InAl2Sb2As (space group P3m1) by PW91 -> mean atomic volume 30 Å3/atom
CaZnNI (space group No. 160) by PW91+U -> mean atomic volume 20 Å3/atom